Compound  Space group  Case  Functional  Remark  Result
cubic tetranickel nitride  P-43m, no. 215  -  SCAN  -  theoretical band gap Eg 0.00 eV
hexagonal Au3Sn  P-6m2, no. 187  at 2.5 GPa  LDA  -  V/N 18.2 Å³/atom
ScSbSe2Te  -  sheet, +2% biaxial strain in its plane  PBE  without LO-TO splitting  ω_max(Γ) 237 cm^-1
Heusler Ni2MnSn  Fm-3m  -0.8% biaxial strain in the (111) plane  MACE-MPA-0 (machine-learned potential)  -  strain energy Es 1.705 meV/atom; average in-plane stress (tensile positive) -2.479 GPa